DFT results

freestanding (001)-oriented ZrO2 thin film 6 cation layers thick, cut from the ferroelectric orthorhombic Pca2_1 phase, polar axis ∥ c, per 1×2 cell of 53 Å²: 2 OH⁻ on the positive face, 2 H⁺ on the negative face, 2 Sc-for-Zr substitutions, 1 O vacancy, with Sc in the surface cation layer at the negative end of the polarization by r2SCAN+rVV10 (remark: not checked against measurements) -> ECN_av(Sc) 4.85, mean scandium bond length ⟨d⟩ 2.063 Å, average Bader charge on the scandium atoms 2.08 e, shortest Sc–Sc distance 3.75 Å, shortest Sc–V_O distance 2.28 Å, average change in bond vectors far from the dopants 0.01 Å
(101)-oriented alpha-cristobalite SiO2 with 4.9 Q3 Si-OH surface sites per nm², band of the symmetric Mo-Cl stretch of Cl bonded to Mo (one mode per cell) at the reacting site after the step O-H* + MoCl5 → O-MoCl4* + HCl, 1.6 nm² surface cell by rev-vdW-DF2 (remark: the product may have lower forms) -> ⟨d⟩ of the stretching bonds 2.262 Å
polar orthorhombic (Pca21) ZrO2, (011) film at +1% biaxial strain by HSE06 on r2SCAN+rVV10 geometries (remark: not checked against measurements) -> calculated E_gap 5.5 eV
Nb substituting for Rh at the Σ5 (310)[001] symmetric tilt grain boundary in CsCl-type RhAl, one solute atom per 0.84 nm² by r²SCAN (remark: not checked against measurements) -> Rice-Wang ΔW_sep per solute, most favorable free-surface site on either side of the fracture (< 0 embrittling) 0.56 eV, change in work of separation per unit area (solute at its most stable site on either fracture surface) 0.11 J m-2, surface binding energy of the solute with respect to a substitutional site in bulk RhAl, most stable site on either fracture surface, negative for binding -1.23 eV
In-Zn-O in the amorphous phase (In:Zn at. ratio 1:3), Zn atom (bonded to 3 O and 1 H; to 4 O without the defect; 1.78 Å from the defect) at an O vacancy holding one H (charge +1; as H on metal; the missing O was bonded to 4 Zn; nearest metals Zn at 1.9 Å, Zn at 2.0 Å, Zn at 2.1 Å, Zn at 2.7 Å and Zn at 3.4 Å) by r²SCAN (remark: such values missed their lab check; a learned potential made the glass) -> ⁶⁷Zn quadrupole coupling C_Q (eQV_zz/h) -15.5 MHz, quadrupole asymmetry parameter η 0.85
amorphous InGaZnO4, reaction In-O + HCl → In-Cl + H-O of one molecule with one In-O bond, lowest found in a search over such bonds by rev-vdW-DF2 on r2SCAN+rVV10 geometries (remark: the same calculation in r2SCAN+rVV10 missed its lab check on reaction energies; a learned potential made the glass; the search is unsure in glasses with a metal; includes a lasting rearrangement of the glass) -> energy of the product minus that of the free molecule plus the empty glass -0.15 eV
H_i defect in amorphous Sn-Zn oxide, cation ratio Sn:Zn = 1:2, Δμ = 0 relative to ½H2, E_F = CBM, sample 5 with 154 atoms by HISS (remark: a learned potential made the glass; the activation energy is too high, to judge by measurements on In-Ga-Zn oxides) -> combined formation (lowest) and long-range migration energy, E_f + E_b, in the +1 charge state 0.56 eV
3C-SiC (F-43m) with Cd on 1.56% of the Si sites (7.6×10²⁰ cm⁻³), periodic array of neutral dopants, at the undoped r2SCAN lattice, no spin-orbit coupling by LAK on r2SCAN geometries (remark: not checked against measurements) -> mag. moment/dopant 2 Bohr magnetons, magnetisation projected onto the Cd atom 0.20 Bohr magnetons, local magnetic moment on the neighbors of Cd 0.69 Bohr magnetons
interstitial Ir in amorphous SiBCN containing 8% H, charge state q = +1, electron chemical potential at midgap, average over the cells' most stable sites by r2SCAN+rVV10 on r2SCAN geometries (remark: not checked against measurements; the glass is a bond-switching model; the guest binds to a flaw of the glass in some cells; an electronic state is unsure; the glass settled further in some cells) -> incorporation energy with respect to bulk Ir 0.43 eV, solution energy relative to a free iridium atom -7.15 eV
β-Si3N4(0001) with 6.0 × 10¹⁴ NH2/cm² and 6.0 × 10¹⁴ NH/cm², etch step (*N)2(*NH)SiCl + Cl2(g) → (*N)(*NH)SiCl2 + *NCl (Cl2 breaking the Si-N back bond (to *N)), cell area 1.50 nm² by r2SCAN+rVV10 (remark: not checked against measurements) -> adsorption energy of the pre-reaction complex (negative if exothermic) -0.75 eV, product energy relative to the separated reactants 2.95 eV, energy of reaction from isolated reactants to product at the most favorable site sampled 2.44 eV
amorphous multicomponent oxide with In, Ga and Zn cations in a mole ratio of 2:3:1, Zn atom (bonded to 5 O; 3.60 Å from the defect) at an O vacancy holding one H (charge +1; as H on metal; the missing O was bonded to 1 In and 2 Ga; nearest metals Ga at 1.6 Å, In at 2.5 Å, Ga at 2.8 Å, Ga at 2.8 Å and In at 3.2 Å) by r²SCAN (remark: not checked against measurements; a learned potential made the glass; includes a lasting rearrangement of the glass; without the cell's charged background, about 0.2 eV higher per unit of positive charge; with the core hole its sign may differ) -> initial-state zinc 1s core-electron binding energy minus its mean value in the film without defects 0.21 eV, Zn 1s binding energy shift in the initial-state approximation, relative to the same atom without the defect 0.09 eV
amorphous multicomponent oxide with In, Ga and Zn cations in a mole ratio of 4:1:1, Zn atom (bonded to 5 O at 1.94 to 2.41 Å), defect-free, melt-quenched sample 5 by r2SCAN with semicore states (remark: such values missed their lab check; a learned potential made the glass) -> ⁶⁷Zn quadrupole coupling C_Q (eQV_zz/h) -14.1 MHz
normal Al-O bond close to the amorphous Al2O3/SnO(001) interface, 0.4 Å into the amorphous Al2O3 from interface 1, total charge 0, reaction: Al-O + HF → Al-F + H-O by r2SCAN+rVV10 (remark: one path at one site in one model; the bonds that change differ from those named; an end point may not be fully relaxed; may include a change elsewhere in the stack; more than one step, with one saddle converged; the path dips below its start; HSE06 and r2SCAN have different tops; not checked against measurements) -> forward reaction barrier 0.58 eV
an extra In atom in amorphous La2O3, charge +2, Fermi level at mid-gap, mean over cells' lowest sites by DD-PBE0 on r2SCAN geometries (remark: not checked against measurements; a learned potential made the glass; an electronic state is unsure; the glass settled further in some cells; this method may prefer other sites) -> solution energy relative to a free indium atom -2.08 eV
insertion channel of the gas-phase SiF2 + HfF4 reaction leading to Hf(SiF3)F3 by ωB97X-D3(BJ) (remark: a species has a lower isomer) -> Hirshfeld charge on Hf in the product 0.94 e, Hirshfeld charge on Si in the product 0.40 e
ZrO2 (polar orthorhombic, No. 29) doped with Sc on 6.25% of cation sites and Cl on 3.12% of anion sites, zero stress, one Zr30Sc2O62Cl2 SQS supercell, coherent switching, oxygen moving across the cation planes, Pbcm pathway by HSE06 on r2SCAN+rVV10 geometries (remark: not checked against measurements) -> energy barrier to polarisation reversal, ΔE_b 136.1 meV per formula unit
TiN(111) slab capped by a complete O plane in place of the next N plane, with one O–H bond per three capping O atoms, surface O atom (bonded to 3 Ti; accepting an H bond from N; 0.1 Å below the adsorbate-free surface's top heavy atom; one of 3 alike) beside reacted Hf(NMe2)4 (turned into C8H27HfN4 (with H3 from the slab, on O)), coverage = 0.62/nm2 by RPBE ΔSCF on r2SCAN+rVV10 geometries (remark: its lab check passed, but had no case like this; an idealized termination; other products may be lower; the hole is probably overscreened in this small cell) -> O 1s BE (vs. E_F, one-point calibration to experiment) 530.41 eV
single W adatom on the Ta(110) surface whose outermost layer is one-quarter Ge by RPBE (remark: the same calculation in r2SCAN+rVV10 missed its lab check on metal adatoms; a lower site may have been missed; the adatom is metastable, as it's lower once it enters or rearranges the surface; the clean slab's structure differs between functionals; the added element's arrangement is assumed) -> adatom binding energy relative to the free atom (negative = bound) -6.050 eV
2H-WSe2 (space group P63/mmc), O on Se's site next to interstitial H, 2H polytype, at the measured lattice, charge +1, C3v symmetry, local vibrational mode: the highest of 4, mainly a stretch of O-H by r²SCAN -> ν_anh(0→1) of the uncoupled mode 3437 cm-1, anharmonic v = 0 → 2 transition wavenumber 6673 cm-1, anharmonically corrected fundamental band position after H-to-D exchange 2541 cm-1, frequency ratio r = ω_H/ω_D including anharmonicity 1.352, relative anharmonic correction to the harmonic frequency -5.2 %
amorphous SiO2 film on a monolayer of MoS2, Si atom (bonded to 3 O at 1.59 to 1.60 Å and 1 S at 2.33 Å; 2.6 Å from the defect's centre; 1.4 Å into the amorphous SiO2 from the interface) at an O vacancy (charge +2; 1.8 Å into the amorphous SiO2 from the interface) in a stack by HSE06 ΔSCF on HSE06+D3(BJ) geometries (remark: atoms' shifts narrowly missed their lab check; one small model of the interface; includes a wider rearrangement of the stack; the frozen core made Si's shifts 12% too large in test molecules) -> Si 2p chemical shift relative to the same atom in the absence of the defect 1.00 eV
Os (space group No. 194), freestanding 0.65-nm-thick (0001)-oriented thin film, thickness: 3 atomic layers, adsorbate: H (ordered, top side only), coverage: 7.7 atoms/nm² by PBEsol on rescaled r2SCAN geometries -> N(E_F) per atom of the conductor 0.734 states/(eV atom)
transition state of the gas-phase ligand exchange Ni(CH2CHCH2)Cp + In(CH3)3 → Ni(CH3)Cp + In(CH2CHCH2)(CH3)2, reaction path with spin multiplicity 1 by ωB97X-D3(BJ) -> interatomic distance R(In-C) of the incipient bond 2.29 Å, Mayer bond order of the forming In-C bond 0.66
the gas-phase ligand exchange SnCl2 + SiH2I2 → SnClI + SiH2ClI by ωB97X-D3(BJ) -> length of the reacting Sn–Cl bond in the first reactant 2.35 Å, Mayer bond order of the first reactant's reacting tin–chlorine bond 1.01, Hirshfeld atomic charge on tin in reactant 1 0.49 e, Si–I interatomic distance for the bond undergoing reaction in the second reactant 2.41 Å, Mayer bond order of the reacting Si-I bond in the second reactant 1.18, charge on the silicon centre in the second reactant by Hirshfeld partitioning 0.24 e
Zr in place of one Si atom 1.4 Å below the Si-terminated MnP-type RhSi(011) surface, axes b < a < c by r2SCAN+rVV10 on rescaled rev-vdW-DF2 geometries (remark: the same calculation in rev-vdW-DF2 missed its lab check on pure metals; a whole plane shifted sideways, so it may depend on the slab's size; reference state: a whole plane shifted sideways, so it may depend on the slab's size) -> segregation energy relative to the equivalent site 4.2 Å below the surface (negative if this site is favored) -0.10 eV
Mn substituting for Ru at the Σ7 (321)[-111] symmetric tilt grain boundary in CsCl-type RuAl, 3.0 solute atoms per nm² by r2SCAN + Landauer transport (remark: this method missed its lab check on pure metals' clean boundaries; what a magnetic solute adds depends strongly on the functional; may not be converged) -> solute-induced increase in specific grain boundary resistance 0.29 fΩ m², specific resistance (resistance × area) 1.41 fΩ m², mean electron reflectance 65.8 %, specific Landauer conductance (per unit area) 0.4677 ×10¹⁵ S/m²
(2×2)-O/Ru(0001), 0.25 ML in hcp hollow sites, band of the symmetric C-H stretch of CH3 bonded to N (6 modes per cell) at the reacting site after the step Hf(NMe2)4 → Hf(NMe2)3* + NMe2*, 1.0 nm² surface cell by rev-vdW-DF2 (remark: not checked against measurements; the product may have lower forms) -> IR intensity per cell with the field normal to the surface 150 km/mol
clean Ni(111), ordered monolayer of the carboxylic acid C13H23F3O2 (R-COOH → RCOO* + ½ H2, R = 12,12,12-trifluorododecyl), 1-molecule cell, 3.21 molecules/nm² by optB88-vdW on rev-vdW-DF2 geometries (remark: not checked against measurements; uncertain by about 0.2 μB) -> adsorbate-induced shift in the spin moment of the FM slab 0.1 μB per molecule
transition state of the gas-phase oxidative addition MoHCp(CO)2 + H2 → MoH3Cp(CO)2, step 2 of the 2-step singlet mechanism by ωB97X-D3(BJ) -> magnitude of the imaginary vibrational frequency 536 cm-1, sum of Hirshfeld atomic charges Σq over the fragment from reactant 1 0.06 e
the gas-phase ion-pair formation e⁻ + SbCl2(NEtMe) → SbCl2⁻ + NEtMe⁺ (rearranged) + e⁻ by PBE0-D3(BJ)//ωB97X-D3(BJ) (remark: not checked against measurements; a ground state's spin is unsure) -> thermochemical reaction threshold ΔE(0 K) 5.76 eV
dissociation of adsorbed (CH3)3CNH2 into adsorbed CH3C(CH2)(CH3)NH2 and H on Ir(111) at an EtCp precoverage of 1.9 nm⁻², supercell area of 1.61 nm² by harmonic transition-state theory on rev-vdW-DF2 (remark: this method missed its lab check on clean surfaces' barriers; may be too fast, as any rise to the separated fragments isn't counted) -> decadic logarithm of the forward rate coefficient in s⁻¹ at 200 °C 3.8, decadic logarithm of the forward rate coefficient in s⁻¹ at 300 °C 5.3, decadic logarithm of the forward rate coefficient in s⁻¹ at 400 °C 6.3
hydroxylated wurtzite ZnO(0001), with 5.6 bridging OH per nm², surface Zn atom (bonded to 4 O, and to O of the adsorbate; 1.2 Å below the adsorbate-free surface's top heavy atom) beside reacted H2O2 (split into HO2 (on Zn) and H (on O)), coverage 0.92 per nm² by PBEsol ΔSCF on r2SCAN+rVV10 geometries (remark: the slab has an unscreened polarization field; the slab's own field lowers the top's lines by roughly 0.2 eV against the substrate's; other products may be lower) -> ΔE_B(Zn 2p3/2) relative to the substrate line 0.02 eV
gas-phase ligand exchange between InHCl2 and SiH4 to form InH2Cl and SiH3Cl by transition-state theory with Eckart tunneling on ωB97M-V//ωB97X-D3(BJ) (remark: not checked against measurements) -> log10 k at 100 °C (high-pressure limit, k in cm³ molecule⁻¹ s⁻¹) -24.5, log10 k at 200 °C (high-pressure limit, k in cm³ molecule⁻¹ s⁻¹) -22.1, log10 k at 300 °C (high-pressure limit, k in cm³ molecule⁻¹ s⁻¹) -20.5, log10 k at 400 °C (high-pressure limit, k in cm³ molecule⁻¹ s⁻¹) -19.3